First-principles data

Task: estimate the HSE06 result for a hafnium interstitial (Hf_i) in diamond cubic Si [Fd-3m, no. 227] (charge +1, spin 3/2, about Td symmetry, nucleus: Si with 4 Si at 2.35 to 2.36 Å, 5.96 Å from the atom with the most spin, mean of 12 alike) (remark: the isotropic part lacks core polarization).
Answer: A_iso(²⁹Si) -3.95 MHz and anisotropic HF interaction constant b for ²⁹Si (defined by A∥ = a + 2b) -0.24 MHz